Computed values

CeCuSeTe in R-3m, rhombohedral; HSE06; total magnetic moment per atom: 0.25 Bohr magnetons per atom
C2N2Ti3V in Cmmm, orthorhombic; r²SCAN; D_calc: 5.395 g/cm^3; avg. NN distance r_NN: 2.105 Å; unit cell dimension a: 5.972 Å; cell length b: 8.514 Å; cell length c: 2.986 Å; average of the 6 shortest interatomic distances from the V site: 2.101 Å
HfO6TiZr in P3m1, trigonal; LDA; calculated minimum direct band gap: 2.406 eV
InAl3P4 in Amm2, on the lattice of InAl3As4; r²SCAN; avg. NN distance r_NN: 2.472 Å; average of the 4 shortest interatomic distances from the P site: 2.505 Å
ordered Cd0.4Hg0.6Te in R3m, rhombohedral, biaxially strained by -3% in the (0001) plane, cell otherwise fixed; r²SCAN (remark: without LO-TO splitting); highest-frequency Γ mode without LO–TO splitting: 166 1/cm
Ag2V3 in Fmmm, orthorhombic; HSE06; volume: 15.0 Å³/atom
CoRuSi3V in R3m, rhombohedral; HSE06; volume: 13.8 Å³/atom
SrYPt2 in Amm2; r²SCAN; room-temperature resistivity: 16.6 micro-ohm cm